VMn₃Li₂O₈ (space group R-3m) | PBEsol | density of electronic states g(E) within roughly 0.4 eV on either side of the Fermi level 0.513 states/eV per atom | spin polarization near E_F -1.68 % | highest spin magnetic moment among all atomic sites 2.492 μ_B
Fe2CoNi (space group Pmma), +1% biaxial strain in the (010) plane | PBEsol | density of electronic states g(E) within roughly 0.4 eV on either side of the Fermi level 1.193 states/eV per atom | spin polarization near E_F -23.03 % | highest spin magnetic moment among all atomic sites 2.530 μ_B | energy relative to the unstrained structure 0.330 meV atom⁻¹ | direction-averaged in-plane stress σ_ip (positive for tension) 0.839 GPa
NiGe₂ (space group Cmce), (001) plane strained biaxially by +2%, remaining dimensions unchanged | PBEsol | density of electronic states g(E) within roughly 0.4 eV on either side of the Fermi level 0.387 states/eV per atom | direction-averaged in-plane stress σ_ip (positive for tension) 5.538 GPa
Ti2ZrN3 (space group P-3m1) | PBE | density of electronic states g(E) within roughly 0.4 eV on either side of the Fermi level 0.370 states/eV per atom